{"compound": "Hg4CdSe2Te3", "space_group": "No. 12", "system": "P = 6 GPa", "method": "DFT-r2SCAN", "average volume per atom [Å^3/atom]": 24.4}
{"compound": "tantalum niobium oxide TaNbO5", "space_group": "No. 6", "system": "+2.4% isotropic strain within the (001) plane", "method": "PET-OMat-S (machine-learned potential)", "average volume per atom [Å^3/atom]": 14.8}
{"compound": "yttrium scandium gallium nitride YSc4GaN6", "space_group": "No. 10", "system": "under uniaxial strain of +3% in the [100] direction", "method": "DFT-r2SCAN", "average volume per atom [Å^3/atom]": 12.0}
{"compound": "indium sodium sulfide InNaS", "space_group": "No. 166", "method": "DFT-PBEsol", "average volume per atom [Å^3/atom]": 26.9}
{"compound": "intermetallic MgTaRh2", "space_group": "No. 225", "method": "DFT-PBEsol", "average volume per atom [Å^3/atom]": 15.0}
{"compound": "MgRaAsH", "space_group": "No. 156", "method": "DFT-HSE06", "average volume per atom [Å^3/atom]": 23.8}
{"compound": "molybdenum ruthenium nickel silicide Mo2RuNiSi2", "space_group": "No. 160", "method": "MACE-MPA-0 (machine-learned potential)", "average volume per atom [Å^3/atom]": 15.6}
{"compound": "intermetallic Ta4V3W", "space_group": "No. 123", "method": "DFT-r2SCAN", "average volume per atom [Å^3/atom]": 16.1}
{"compound": "copper gold germanide Cu2Au3Ge", "space_group": "No. 65", "method": "DFT-HSE06", "remark": "doubtful: it relaxed to a cell whose proportions differ from the given one's by over 8%", "average volume per atom [Å^3/atom]": 15.7}
{"compound": "intermetallic Pt3Ni5", "space_group": "No. 166", "system": "P = 2.5 GPa", "method": "DFT-r2SCAN", "average volume per atom [Å^3/atom]": 12.6}
{"compound": "B6AlPSb6", "space_group": "No. 44", "method": "DFT-r2SCAN", "average volume per atom [Å^3/atom]": 18.4}
{"compound": "PdCu3Ca2Ge2P2", "space_group": "No. 5", "system": "+0.8% isotropic strain within the (001) plane", "method": "DFT-PBEsol", "average volume per atom [Å^3/atom]": 16.4}